Computed values

HSE06 run on ordered Hf0.5Zr0.5O2 (Pc), Ga-N pair (Ga_Hf–N_O), polar orthorhombic phase, Hf and Zr in alternate (001) planes, charge +1, spin 1/2, on the O site with 2 Hf and 1 Zr at a mean 2.11 Å, about C1 symmetry, nucleus: O with 1 N at 1.38 Å, 1 Hf at 2.14 Å and 1 Zr at 2.31 Å, 1.38 Å from the atom with the most spin finished: a_iso(¹⁷O) = -10.2 MHz, ¹⁷O anisotropic hfi parameter (A∥ − a)/2 = -23.0 MHz, quadrupolar coupling constant χ of oxygen-17 = -11.9 MHz, ηQ = 0.67, spin density integrated over the atom's Voronoi cell = 0.123 electrons, integrated s spin density inside the atomic PAW sphere = 0.002 electrons
HSE06 run on diamond cubic silicon (Fd-3m), Se-Cl pair (Se_Si–Cl_i), ground-state configuration in each charge state finished: relaxation volume in charge state +1 with the Fermi level at the valence band maximum = 23.0 Å³, relaxation volume in charge state +1 with the Fermi level at the conduction band minimum = 20.2 Å³, minimum dE_f/dε over defect orientations for biaxial tensile strain in the (001) plane, q = +1, EF at the VBM = -200 meV/%, upper bound over defect orientations of the formation energy change per unit tensile biaxial strain in the (001) plane, charge +1, Fermi level at VBM = -165 meV/%, strain derivative of the defect formation energy for uniaxial stress along [110] (tensile strain positive), charge state +1, EF at the VBM, minimum over defect orientations = -207 meV/%, maximum strain derivative of the defect formation energy over orientations, uniaxial tension along [110], charge state +1, Fermi level at the VBM = 20 meV/%